DFT results

PBEsol run on AcCuOTe (No. 129), +1% biaxial strain in the (001) plane finished: lowest optical-branch frequency at the BZ center (negative for an imaginary mode) = -25.85 cm⁻¹
r2SCAN run on N3V4 (No. 139) finished: average volume per atom = 9.4 Å3/atom
LDA run on AlGa2In2Sb5 (No. 44) finished: average volume per atom = 30.1 Å3/atom
HSE06 run on C6Hf4NbV (No. 12) finished: calculated band gap = 0.00 eV
WC run on perovskite AlCTi3, +2.25% uniaxial strain along [110], other dimensions held finished: average DOS within approximately ±0.2 eV of the Fermi level = 0.637 states/eV per atom
HSE06+D3(BJ) run on S3SeTe4W4 (No. 8) finished: hole effective mass (harmonic mean over directions) = 1.077 m_e, G_H = 44.08 GPa, polycrystalline Young's modulus (Hill) = 107.2 GPa, Γ-point frequency of the computational cell's topmost phonon branch = 409.7 cm⁻¹, mixing enthalpy with respect to Pm WSeTe and Pm WSTe = 3.419 meV per atom, Poisson's ratio (Hill) = 0.216
PBEsol+D3(BJ) run on Cu2GeTe3 (Imm2), +2% biaxial strain in the (010) plane, other dimensions held finished: calculated band gap = 0.00 eV
SCAN+rVV10 run on BKO2 (No. 122) finished: formation energy from the elements = -2.37 eV/atom [lab value: BKO2 (R-3c): formation enthalpy = -981.6 kJ/mol (298.15 K)]
LDA run on BaNbSbO6 (Cm) finished: formation energy from the elements = -2.65 eV/atom
PBE0-1/3 run on Cd3Te4Zn (No. 38) finished: lowest optical-branch frequency at the BZ center (negative for an imaginary mode) = 32.65 cm⁻¹
r2SCAN+rVV10 run on F6NiSc (No. 148), at 1.5 GPa finished: highest spin magnetic moment among all atomic sites = 2.251 μB
PET-MAD-S 1.6 (machine-learned potential) run on As2In5PSb2 (No. 160) finished: elastic stiffness c44 = 21.18 GPa, Poisson's ratio (Hill) = 0.302, estimated Vickers hardness (empirical correlation) = 3.530 GPa, polycrystalline longitudinal sound velocity = 3.886 km/s, aggregate shear-wave velocity V_S = 2.068 km/s, elastic-constant Debye temperature T_D = 220.6 K
SCAN run on InN4ScY2 (No. 99), +1% biaxial strain in the (001) plane finished: calculated direct band gap = 0.868 eV
PET-OMAD-S (machine-learned potential) run on AgInSeSnTe3 (No. 1) (remark: without LO-TO splitting) finished: highest Γ-point phonon frequency = 205 cm⁻¹
HSE06+D3(BJ) run on S2Se2SnV (No. 164), +2% biaxial strain in the (0001) plane finished: highest spin magnetic moment among all atomic sites = 1.319 μB, strain energy per atom = 7.659 meV per atom, mean in-plane stress σ_∥ (positive = tensile) = 2.873 GPa
r2SCAN run on CaLaNi2Si4 (No. 38), +3% biaxial strain in the (100) plane finished: average volume per atom = 18.1 Å3/atom
RPA@r2SCAN run on B4NP3 (No. 44) (remark: doubtful: the cell and its end members may not have kept one structure) finished: mixing enthalpy with respect to Fmm2 BN and Fmm2 BP = 186.4 meV per atom
LDA run on GeIn2O6Si (No. 157) finished: polycrystalline longitudinal sound velocity = 6.029 km/s, aggregate shear-wave velocity V_S = 3.113 km/s, elastic-constant Debye temperature T_D = 433.5 K
PBEsol run on Mo2Ti (No. 63) finished: room-temperature resistivity = 13.1 μΩ-cm
r2SCAN run on CuSScSe (No. 156) (remark: without LO-TO splitting) finished: highest Γ-point phonon frequency = 354 cm⁻¹
HSE06 run on AlO4ScZn (No. 160), +2.4% uniaxial strain along [0001], other dimensions held finished: calculated direct band gap = 4.860 eV
PET-OMAD-S (machine-learned potential) run on Al6NP4As (P3m1) finished: lowest optical-branch frequency at the BZ center (negative for an imaginary mode) = 52.90 cm⁻¹
HSE06 run on SiTe2 (I-42d) finished: calculated direct band gap = 2.235 eV
MS-B86bl run on CsNaO4Se (No. 82) (remark: doubtful) finished: hole effective mass (harmonic mean over directions) = 8.018 m_e
WC run on Al2InN3 (No. 156), -2% uniaxial strain along [0001] finished: average volume per atom = 12.0 Å3/atom
MACE-MPA-0 (machine-learned potential) run on Na2Se3Ti (No. 44) finished: formation energy from the elements = -1.08 eV/atom
PBEsol+SOC run on NV6 (No. 162) finished: average DOS within approximately ±0.2 eV of the Fermi level = 1.377 states/eV per atom
LDA run on Ti2Pt2GeSi (R3m) finished: calculated direct band gap = 1.160 eV
HSE06 run on CuI2Rb3 (No. 71), +1% biaxial strain in the (001) plane finished: d_max from Rb to its first coordination shell = 3.740 Å, perpendicular strain ε_⊥ along the (001) normal = -0.780 %
LAK run on GaIr2Zr (No. 139), on the lattice of TiIr2Ga finished: average DOS within approximately ±0.2 eV of the Fermi level = 0.198 states/eV per atom, ⟨v_F⟩ = 9.403 10⁵ m/s
PBEsol run on CsS2V (No. 15), -1% uniaxial strain along [010] finished: average volume per atom = 28.7 Å3/atom
r2SCAN run on AgMgO3SV (No. 1) finished: formation energy from the elements = -1.88 eV/atom